Formula	System	Theory	Remark	Result
alpha-aluminum oxide	Ga replacing Al complexed with Si replacing Al, charge state +1, C1 symmetry	PBEsol at r2SCAN's lattice	-	⟨d(Si–O)⟩ over 3 O neighbors of the defect Si 1.767 angstrom
monoclinic zirconium dioxide	Mg replacing Zr complexed with Si replacing Zr, charge state -2, C1 symmetry	DFT (r2SCAN)	the structure may be metastable in r2SCAN	⟨d(Si–O)⟩ over 3 O neighbors of the defect Si 1.639 angstrom; net μ_spin 0 μB